Computed values

Q: What does HISS give for Cu3CS4 (space group I-42m) (+0.5% uniaxial strain along [001]) (remark: doubtful: the average over energy may be far from the value at the Fermi level itself, and can even change the other way)?
A: The density of states within about 0.2 eV of the Fermi level is 0.543 states/eV per atom.

Task: estimate the revTPSS result for Sc₂Ti₆N (space group Fm-3m, no. 225) (+3% strain along [001], no Poisson relaxation).
Answer: density of states within about 0.2 eV of the Fermi level 1.442 states/eV per atom

Q: What does DFT-PBEsol give for Fe₃CoPt₂ (space group P2/m, no. 10) ((010) biaxial strain, ε = -1.2%)?
A: The density of states within about 0.2 eV of the Fermi level is 0.593 states/eV per atom, the spin polarisation near the Fermi level is -37.12 %, the largest spin moment on one atom is 2.785 μB and the mean in-plane stress, positive in tension is -4.750 GPa.

Q: What does OFR2 give for Ba2Cu2AsSbF2 (space group P4mm)?
A: The density of states within about 0.2 eV of the Fermi level is 0.367 states/eV per atom.

Task: estimate the DFT-r2SCAN result for La₂Rh₄IrAs₃ (space group P-4m2, no. 115).
Answer: density of states within about 0.2 eV of the Fermi level 0.873 states/eV per atom

Task: estimate the DFT-r2SCAN result for YPd2Al (space group P63/mmc) (+1% biaxial strain in the (0001) plane).
Answer: density of states within about 0.2 eV of the Fermi level 0.545 states/eV per atom, energy relative to the unstrained cell 2.086 meV/atom and mean in-plane stress, positive in tension 1.876 GPa

Q: What does DFT-HSE06 give for Pd₇Ag (space group Fm-3m, no. 225)?
A: The density of states within about 0.2 eV of the Fermi level is 1.335 states/eV per atom, the shear modulus (Hill average) is 29.25 GPa, the Young's modulus (Hill average) is 82.73 GPa, the elastic constant C11 is 184.6 GPa, the elastic constant C12 is 148.1 GPa and the elastic constant C44 is 40.11 GPa.

Task: estimate the AM05 result for Ni₃In (space group P6₃/mmc, no. 194) ((0001) biaxial strain, ε = +4.5%).
Answer: density of states within about 0.2 eV of the Fermi level 1.129 states/eV per atom, spin polarisation near the Fermi level -22.41 % and largest spin moment on one atom 0.123 μB

Q: What does DFT-PBEsol give for Sn₄ZnTe₅ (space group I4/mmm, no. 139)?
A: The density of states within about 0.2 eV of the Fermi level is 0.178 states/eV per atom.

Q: What does DFT-r2SCAN give for Zr₄P₃O (space group Cmmm, no. 65)?
A: The density of states within about 0.2 eV of the Fermi level is 0.520 states/eV per atom.

Q: What does BEEF-vdW give for BaMgIn3 (space group I-4m2) (+0.75% uniaxial strain along [100])?
A: The density of states within about 0.2 eV of the Fermi level is 0.347 states/eV per atom, the energy relative to the unstrained cell is 0.258 meV/atom and the uniaxial stress, positive in tension is 0.364 GPa.

Q: What does TASK give for NaCl-type mercury telluride (P = 2 GPa)?
A: The density of states within about 0.2 eV of the Fermi level is 0.537 states/eV per atom and the mean Fermi velocity is 8.218 10⁵ m/s.

Q: What does v2-sregTM give for CaCoNiGa2 (space group P42/mmc) (on the lattice of CaCoNiSi2)?
A: The density of states within about 0.2 eV of the Fermi level is 0.504 states/eV per atom.

Q: What does DFT-PBEsol give for CoNiInSb (space group Pmma, no. 51) ((100) biaxial strain, ε = +1.5%)?
A: The density of states within about 0.2 eV of the Fermi level is 0.700 states/eV per atom, the spin polarisation near the Fermi level is -32.81 %, the largest spin moment on one atom is 0.807 μB, the energy relative to the unstrained cell is 3.366 meV/atom and the mean in-plane stress, positive in tension is 2.419 GPa.

Task: estimate the DFT-r2SCAN result for Sc₃Mn₂IrSnGe₂ (space group Amm2, no. 38) (+1.5% [010] uniaxial strain).
Answer: density of states within about 0.2 eV of the Fermi level 0.411 states/eV per atom, spin polarisation near the Fermi level -3.18 % and largest spin moment on one atom 3.540 μB

Q: What does LAK give for titanium (space group R-3m, no. 166)?
A: The density of states within about 0.2 eV of the Fermi level is 0.999 states/eV per atom and the mean Fermi velocity is 3.060 10⁵ m/s.